Calculated properties

DFT-r2SCAN gives Ag2ZnSiO4 in P21/c a formation energy of -1.61 eV/atom.
time-dependent r2SCAN predicts that marcasite iron disulfide in Pnnm has a main peak of electron energy loss by TDDFT of 25.1 eV.